DFT results

When BiAgPCl (Pmn21) is calculated with DFT-PBEsol, the shear modulus (Hill average) is 18.45 GPa, the Young's modulus (Hill average) is 48.44 GPa, the Poisson's ratio (Hill average) is 0.313, the longitudinal speed of sound in a polycrystal is 3.143 km/s and the transverse speed of sound in a polycrystal is 1.640 km/s.

We ran PET-OMat-S (machine-learned potential) on V4TaN5 (P-6m2) and found that its shear modulus (Hill average) is 243.1 GPa, its Young's modulus (Hill average) is 590.9 GPa, its elastic constant C11 is 667.5 GPa, its elastic constant C12 is 165.0 GPa, its elastic constant C13 is 157.6 GPa and its elastic constant C33 is 832.6 GPa.

We ran PET-OMat-S (machine-learned potential) on In5P2As3 (Cm) and found that its shear modulus (Hill average) is 27.81 GPa and its Young's modulus (Hill average) is 70.79 GPa.

We ran MACE-MPA-0 (machine-learned potential) on NiPdGeSi (Pmc21) and found that its shear modulus (Hill average) is 57.81 GPa, its Young's modulus (Hill average) is 151.2 GPa, its Poisson's ratio (Hill average) is 0.308, its longitudinal speed of sound in a polycrystal is 5.173 km/s, its transverse speed of sound in a polycrystal is 2.725 km/s and its elastic Debye temperature is 374.8 K.

We ran PET-OMat-S (machine-learned potential) on PbMgSSe (P4/mmm) and found that its shear modulus (Hill average) is 31.79 GPa, its Young's modulus (Hill average) is 79.67 GPa, its elastic constant C11 is 98.54 GPa, its elastic constant C12 is 51.64 GPa, its elastic constant C13 is 16.49 GPa and its elastic constant C33 is 118.2 GPa.

We ran PET-OMat-S (machine-learned potential) on rock-salt InAs (Fm-3m) and found that its shear modulus (Hill average) is 17.97 GPa, its Young's modulus (Hill average) is 49.30 GPa and its energy relative to the wurtzite structure is 197.1 meV/atom. In the lab, InAs (F-43m) shows a shear modulus of 28 GPa and a Young's modulus of 74 GPa.

When Y4LaMg5 (P4/mmm) is calculated with PET-OMAD-S (machine-learned potential), the shear modulus (Hill average) is 18.13 GPa, the Young's modulus (Hill average) is 47.06 GPa, the elastic constant C11 is 46.99 GPa, the elastic constant C12 is 34.13 GPa, the elastic constant C13 is 35.36 GPa and the elastic constant C33 is 45.84 GPa.

We ran DFT-PBE on CuAu-ordered Ga0.5Al0.5As and found that its shear modulus (Hill average) is 40.24 GPa, its Young's modulus (Hill average) is 99.89 GPa, its Poisson's ratio (Hill average) is 0.241, its Vickers hardness (empirical estimate) is 6.077 GPa and its longitudinal speed of sound in a polycrystal is 5.220 km/s.